Crystal & Case & Theory & Remark & avg. effective CN of Y & avg. bond length (Y) [Å] & Average Bader charge of Y [e] & Minimum separation d$_{min}$ between yttrium and hydrogen atoms [Å] & Mean change in the vectors of bonds distant from the dopant sites [Å] \\
\hline
free-standing Hf$_{0.5}$Zr$_{0.5}$O$_2$ slab (parent phase: monoclinic P21/c, orientation: (-111), cation layers: 6) & Hf and Zr in alternate planes, bare, doped with 1 Y for Hf and 1 interstitial H per 44 Å² cell, dopants in the middle layers & r2SCAN+rVV10 & not checked against measurements & 6.8 & 2.255 & 2.23 & 2.68 & 0.02 \\